First-principles data

Calculations on La1 Na1 Pb2 Se5 Sn1 (R3m) with r2SCAN yield an energy of formation of -1.15 eV/atom.
With r2SCAN+U, we obtain for O5 W2 (C2/c) an energy of formation of -2.07 eV/atom. Experimentally, O5 W2 (phase not stated) has a formation enthalpy of -337.9 kcal/mol (298 K).
With r2SCAN, we obtain for N2 Nb2 O6 Ti1 Zr1 (P-1) an energy of formation of -2.74 eV/atom.
With r2SCAN, we obtain for Hf2 N4 Zr1 (Cmcm) an energy of formation of -1.86 eV/atom.
With r2SCAN, we obtain for Al2 C1 N1 (Pm) an energy of formation of -0.51 eV/atom.
With r2SCAN, we obtain for Hf2CN (I41/amd) an energy of formation of -1.57 eV/atom.
Calculations on O1 Ti1 V3 (P4mm) with r2SCAN yield an energy of formation of -1.13 eV/atom.
Calculations on Fe15 Si9 Ta4 Ti4 (F-43m) with r2SCAN yield an energy of formation of -0.34 eV/atom.
Calculations on Ag2 Be5 S6 (P-4m2) with HSE06 yield an energy of formation of -0.86 eV/atom.
With r2SCAN+rVV10, we obtain for Mg1 Na2 S4 Si1 (Pc) an energy of formation of -1.28 eV/atom.
With r2SCAN, we obtain for As4 Ga1 In3 Sr2 (P3m1) an energy of formation of -0.79 eV/atom.
Calculations on Mg2 O8 Pt3 (P63mc) with HSE06 yield an energy of formation of -1.21 eV/atom.
Calculations on AuSi3C4As (P3m1) with r2SCAN yield an energy of formation of 0.01 eV/atom.
With r2SCAN, we obtain for N3 Ti4 (Pm-3m) an energy of formation of -1.66 eV/atom.
With r2SCAN, we obtain for Li3 Mo2 N4 (P-6m2) an energy of formation of -0.74 eV/atom.
With r2SCAN, we obtain for Ag2 Ba1 Ge1 S4 (I-42m) an energy of formation of -0.93 eV/atom.
With r2SCANh, we obtain for Mg3 N4 Sn1 Sr1 (P42/m) an energy of formation of -0.77 eV/atom.
Calculations on Co2 Mg1 O4 (R3m) with r2SCAN yield an energy of formation of -1.78 eV/atom.
Calculations on Pt1 S8 W2 Zn1 (P42/mcm) with HSE06+D3 yield an energy of formation of -0.39 eV/atom.
Calculations on Ni2HfTe2 (Pnma) with r2SCAN yield an energy of formation of -0.59 eV/atom.
With optB86b-vdW, we obtain for Be1 Hf1 Sn1 (P-6m2) an energy of formation of -0.14 eV/atom.
Calculations on Al12 Rh1 Y4 (Im-3m) with r2SCAN yield an energy of formation of -0.58 eV/atom.
With r2SCAN, we obtain for Ir3 Sb1 Sn2 (P-62m) an energy of formation of -0.17 eV/atom.
Calculations on Pd5 Sm1 Zn2 (I4/mmm) with r2SCAN yield an energy of formation of -0.71 eV/atom.
Calculations on Ag3 Ir7 S12 (P-31m) (no spin) with HSE06 yield an energy of formation of -0.39 eV/atom.
With r2SCAN+rVV10, we obtain for CsWOF6 (Cm) an energy of formation of -2.80 eV/atom.
With r2SCAN+rVV10, we obtain for Zn2Sn2Sb3As (C2) an energy of formation of -0.11 eV/atom.
With r2SCAN+U, we obtain for Cu1 O5 Sc3 (C2/c) an energy of formation of -3.29 eV/atom.
Calculations on Mo1 Si2 (P6222) with r2SCANh yield an energy of formation of -0.49 eV/atom. Measurements on Mo1 Si2 (I4/mmm) find a formation enthalpy of -130 kJ/mol.
With r2SCAN, we obtain for Tb2ScSe3 (P-3m1) an energy of formation of -1.96 eV/atom.
With r2SCAN+U+rVV10, we obtain for Cl2 Co2 O3 Te1 (P21/m) an energy of formation of -1.18 eV/atom.
With r2SCAN, we obtain for Cd3 Nd1 P3 (P63/mmc) an energy of formation of -0.63 eV/atom.